{"compound": "bare Rh(111) surface", "system": "loss peak (mostly the C-H stretch of CH3 bonded to two Rh; the lower in wavenumber of 2 such) in the infrared difference spectrum (after less before, reacting groups only, field normal to the surface, 20 cm-1 line width) of the step Me* + H* → CH4 (earlier: CH4 dissociates at a bond to H), 1.0 nm² cell", "method": "r2SCAN+rVV10", "remark": "not checked against measurements; the product may have lower forms", "IIR lost per cell (one line of equal height) [km/mol]": 1.7}
{"compound": "α-cristobalite SiO2(101) surface with 4.9 single silanol groups per nm²", "system": "loss peak (mostly the O-H stretch of weakly hydrogen-bonded OH bonded to B) in the infrared difference spectrum (after less before, reacting groups only, field normal to the surface, 20 cm-1 line width) of the step B-O-H* + Hf(NMe2)4 → B-O-Hf(NMe2)3* + HNMe2 (earlier: BCl3 binds at O-H and loses Cl as HCl, then H2O replaces the grafted group's Cl with OH, releasing HCl (twice)), 1.6 nm² cell", "method": "r2SCAN+rVV10", "remark": "not checked against measurements; the product may have lower forms", "IIR lost per cell (one line of equal height) [km/mol]": 33}
{"compound": "a-InGaZnO4 terminated by OH at an areal density of 6.9 nm⁻²", "system": "loss peak (mostly the O-H stretch of hydrogen-bonded OH bonded to Ga and In) in the infrared difference spectrum (after less before, reacting groups only, field normal to the surface, 20 cm-1 line width) of the step O-H* + O-SiH2(NHtBu)* → (O)2SiH2* + tBuNH2 (earlier: SiH2(NHtBu)2 binds at O-H and loses NHtBu as tBuNH2), 1.2 nm² cell", "method": "r2SCAN+rVV10", "remark": "not checked against measurements; one small patch, and a learned potential made the glass; the product may have lower forms", "IIR lost per cell (one line of equal height) [km/mol]": 170}
{"compound": "amorphous HfO2 with 6.7 OH per nm²", "system": "loss peak (mostly the O-H stretch of OH bonded to two Hf) in the infrared difference spectrum (after less before, reacting groups only, field normal to the surface, 20 cm-1 line width) of the step O-H* + HfCl4 → O-HfCl3* + HCl, 1.2 nm² cell", "method": "r2SCAN+rVV10", "remark": "not checked against measurements; one small patch, and a learned potential made the glass; the product may have lower forms", "IIR lost per cell (one line of equal height) [km/mol]": 45}